Computed values

The (100) surface of DyZn12 (I4/mmm) (ending in DyZn4 over Zn) was studied in DFT-r2SCAN, where its work function Φ equals 4.4 eV.

The (110) surface of Ti5FeSb2 (I4/mcm) (ending in Ti2Sb2 over 2 Ti) was studied in DFT-r2SCAN, where its work function Φ equals 3.9 eV.

The (101) surface of CrNi2Ir (I-4m2) (ending in half a plane of Ni over Cr) was studied in DFT-r2SCAN, where its work function Φ equals 4.4 eV.

Within DFT-r2SCAN, the CaYPd4In2(10-10) surface (P-6m2) (top layer a half-occupied layer of In, then YPd2) is found to have a work function Φ of 3.9 eV.

the TaFeCoGa(1 1 1) surface (F-43m) (top layer a half-occupied layer of Fe, then Ta) was studied in DFT-r2SCAN, where its work function Φ equals 4.0 eV.

the NiSbTe(0 1 1) surface (Pmn2_1) (top layer Te, then Sb) was studied in DFT-r2SCAN, where its work function Φ equals 4.8 eV.

Within DFT-r2SCAN, the (11-1) surface of NiPtSi2 (P21/m) (ending in Ni over Si) is found to have a work function Φ of 4.9 eV.

the Ag6MnF12(11-20) surface (R-3) (top layer AgF, then AgF and F) was studied in DFT-r2SCAN, where its work function Φ equals 6.3 eV.

the tetragonal NbRu(1 0 0) surface (top layer Nb, then Ru) was studied in DFT-r2SCAN, where its work function Φ equals 4.0 eV.

Within r2SCAN+rVV10, the Y5Sb4S(1 1 0) surface (I4/m) (top layer Sb, then Y) is found to have a work function Φ of 3.6 eV.

Within DFT-r2SCAN, the (001) surface of TiAu (P4/mmm) (ending in Au over Ti) is found to have a work function Φ of 4.3 eV.

the α-WB(1 0 1) surface (top layer W, then B) was studied in DFT-r2SCAN, where its work function Φ equals 4.6 eV.

Within r2SCAN+rVV10, the CdIn4Sb4S(10-11) surface (R3m) (top layer a half-occupied layer of Sb, then In and Sb) is found to have a work function Φ of 4.2 eV.

the NdMnGeH(0 0 1) surface (P4/nmm) (top layer Nd, then Ge) was studied in DFT-r2SCAN, where its work function Φ equals 2.6 eV.

Within DFT-r2SCAN, the Ti6AlSi(0001) surface (P-6m2) (top layer Ti3Si, then Ti3Al) is found to have a work function Φ of 4.2 eV.

The (111) surface of Y3InC (Pm-3m) (ending in C over Y3In) was studied in DFT-r2SCAN, where its work function Φ equals 3.2 eV.

the MgCo2S4(1 1 0) surface (Fd-3m) (top layer S, then Co) was studied in DFT-r2SCAN, where its work function Φ equals 5.9 eV.

the Nd3Ni2Sn7(0 1 0) surface (Cmmm) (top layer NdSn, then 2 Sn) was studied in DFT-r2SCAN, where its work function Φ equals 3.8 eV.

Within DFT-r2SCAN, the W2MnB2(2 0 1) surface (P4/mbm) (top layer B, then W) is found to have a work function Φ of 4.8 eV.

Within DFT-r2SCAN, the Ti4MoC4(1 0 1) surface (I4/m) (top layer Ti, then C and Ti) is found to have a work function Φ of 3.0 eV.

Within DFT-r2SCAN, the Co21Ga2B6(1 1 1) surface (Fm-3m) (top layer Ga, then 3 B) is found to have a work function Φ of 5.2 eV.

Within DFT-r2SCAN, the Ti3AuH3(1 0 0) surface (Pm-3n) (top layer TiH, then Ti2AuH2) is found to have a work function Φ of 3.5 eV.

Within DFT-r2SCAN, the SrPdIn2(0 1 0) surface (Cmcm) (top layer Sr, then 2 In) is found to have a work function Φ of 2.6 eV.

Within DFT-r2SCAN, the CaRu2As2(1 0 3) surface (I4/mmm) (top layer Ru, then As) is found to have a work function Φ of 4.0 eV.